Calculated properties

transition-state theory on HSE06-D3(BJ)//r²SCAN+rVV10 run on amorphous HfO2 with 6.7 OH per nm², HfCl4 adsorbed on a full inhibitor layer of 2,2,6,6-tetramethyl-3,5-heptanedione (enol) (bound by Hthd + OH* → C11H19O2* + H2O; 1.7 per nm²), less one molecule per cell,, 1.19 nm² cell, gas at 10 Pa (remark: not checked against measurements; one patch of a glass that a learned potential made; with estimated vibrations) finished: lg θ_eq for molecular adsorption at 250 °C, with no reactions considered = 0.0
transition-state theory on ωB97M-V//r²SCAN+rVV10 run on amorphous SiO2 with 4.1 OH per nm², HfCl4 adsorbed on a full inhibitor layer of butylphosphonic acid (bound by BuPO3H2 + OH* → PC4H10O3* + H2O; 3.4 per nm²), less one molecule per cell,, 1.45 nm² cell, gas at 10 Pa (remark: not checked against measurements; one patch of a glass that a learned potential made; the slab has a lower form; with estimated vibrations) finished: lg θ_eq for molecular adsorption at 250 °C, with no reactions considered = 0.0
transition-state theory on rev-vdW-DF2//r²SCAN+rVV10 run on H/O/TiN(111) with a full O layer on the next-layer N sites and an H:O ratio of 1:3, H sitting on O, H2 adsorbed, 0.93 nm² cell, gas at 10 Pa (remark: not checked against measurements) finished: lg θ_eq for molecular adsorption at 250 °C, with no reactions considered = -7.6
transition-state theory on optB88-vdW//r²SCAN+rVV10 run on Ru(0001) (clean surface), MoCl5 adsorbed on a full inhibitor layer of 3-hexyne (bound by hexyne → C6H9* + ½ H2; 3.2 per nm²), less one molecule per cell,, 1.57 nm² cell, gas at 10 Pa (remark: not checked against measurements; with estimated vibrations) finished: lg θ_eq for molecular adsorption at 400 °C, with no reactions considered = 0.0
transition-state theory on rev-vdW-DF2//r²SCAN+rVV10 run on non-crystalline Al2O3 with 7.2 surface OH groups per square nanometer, WF6 adsorbed on a full inhibitor layer of acetic acid (bound by AcOH + OH* → C2H3O2* + H2O; 5.4 per nm²), 1.11 nm² cell, gas at 10 Pa (remark: not checked against measurements; one patch of a glass that a learned potential made; the reference layer relaxed to a lower form; the slab has a lower form; with estimated vibrations) finished: lg θ_eq for molecular adsorption at 400 °C, with no reactions considered = -12.4
transition-state theory on r²SCAN+rVV10 run on bare Co(0001), bis(cyclopentadienyl)cobalt adsorbed on a full inhibitor layer of acetylacetone (enol) (bound by Hacac → C5H7O2* + ½ H2; 2.7 per nm²), less one molecule per cell,, 1.47 nm² cell, gas at 10 Pa (remark: not checked against measurements; with estimated vibrations) finished: lg θ_eq for molecular adsorption at 250 °C, with no reactions considered = -4.1
transition-state theory on ωB97M-V//r²SCAN+rVV10 run on a-Si3N4 surface bearing 4.3 NH2 groups and 4.3 NH groups per nm², WOCl4 adsorbed, 1.16 nm² cell, gas at 10 Pa (remark: not checked against measurements; includes a surface proton's move; one patch of a glass that a learned potential made; the slab has a lower form) finished: lg θ_eq for molecular adsorption at 250 °C, with no reactions considered = 0.0
transition-state theory on ωB97M-V//r²SCAN+rVV10 run on amorphous WO3 with 4.1 OH per nm² (a model of tungsten's native oxide), MoF6 adsorbed, 1.46 nm² cell, gas at 10 Pa (remark: not checked against measurements; one patch of a glass that a learned potential made) finished: lg θ_eq for molecular adsorption at 250 °C, with no reactions considered = -7.3
transition-state theory on optB88-vdW//r²SCAN+rVV10 run on W(110) (clean surface), (cyclopentadienyl)tris(dimethylamido)hafnium adsorbed on a full inhibitor layer of trimethylamine (bound by NMe3 → C3H8N* + ½ H2; 3.4 per nm²), less one molecule per cell,, 1.48 nm² cell, gas at 10 Pa (remark: not checked against measurements; with estimated vibrations) finished: lg θ_eq for molecular adsorption at 250 °C, with no reactions considered = -4.4
transition-state theory on rev-vdW-DF2//r²SCAN+rVV10 run on Mo(110) (clean surface), MoOF4 adsorbed on a full inhibitor layer of bis(dimethylamino)dimethylsilane (bound by SiMe2(NMe2)2 → SiC6H17N2* + ½ H2; 2.0 per nm²), less one molecule per cell,, 1.54 nm² cell, gas at 10 Pa (remark: not checked against measurements; with estimated vibrations) finished: lg θ_eq for molecular adsorption at 400 °C, with no reactions considered = 0.0
transition-state theory on optB88-vdW//r²SCAN+rVV10 run on amorphous Ta2O5 with 4.7 OH per nm², tetrakis(dimethylamido)hafnium adsorbed on a full inhibitor layer of butanethiol (bound by BuSH + OH* → C4H9S* + H2O; 3.1 per nm²), 1.27 nm² cell, gas at 10 Pa (remark: not checked against measurements; one patch of a glass that a learned potential made; the slab has a lower form; with estimated vibrations) finished: lg θ_eq for molecular adsorption at 250 °C, with no reactions considered = -6.2
transition-state theory on rev-vdW-DF2//r²SCAN+rVV10 run on non-crystalline TiO2 with 4.1 surface OH groups per square nanometer, tetrakis(dimethylamido)titanium adsorbed on a full inhibitor layer of aniline (bound by aniline + OH* → C6H6N* + H2O; 2.7 per nm²), 1.46 nm² cell, gas at 10 Pa (remark: not checked against measurements; it binds more strongly between the inhibitors; one patch of a glass that a learned potential made; rates may be too high at low temperature; with estimated vibrations) finished: lg θ_eq for molecular adsorption at 250 °C, with no reactions considered = -5.8